Simulation summary

compound; space group; theory; remark; result
monoclinic AuS; C2/m; r2SCAN + SOC; The undoped crystal's own electrons and holes change the coefficient by 10 μV/K or more up to 10¹⁸ per cm³ at 600 K and up to 10¹⁹ at 900 K, and the second set's often at heavier doping and lower temperature too. Those values, of which some even have their sign reversed, hang on the gap, and on giving electrons and holes the same relaxation time. r2SCAN usually makes a gap too narrow. HSE06 gives these bands a gap of 1.00 eV; "undoped conductivity over relaxation time (best conducting, 300 K) 0.00011 ×10¹⁸ per Ω m s; undoped conductivity over relaxation time (best conducting, 600 K) 0.071 ×10¹⁸ per Ω m s; undoped conductivity over relaxation time (best conducting, 900 K) 0.77 ×10¹⁸ per Ω m s; undoped conductivity over relaxation time (second, 300 K) 8.8e-05 ×10¹⁸ per Ω m s; undoped conductivity over relaxation time (second, 600 K) 0.061 ×10¹⁸ per Ω m s; undoped conductivity over relaxation time (second, 900 K) 0.70 ×10¹⁸ per Ω m s"
Ge2O7Sr2Zn melilite; -; r²SCAN; -; "rms displacement along one axis at 0 K (Sr) 0.043 Å; rms displacement along one axis at 0 K (Zn) 0.043 Å; rms displacement along one axis at 0 K (Ge) 0.037 Å; rms displacement along one axis at 0 K (O) 0.062 Å"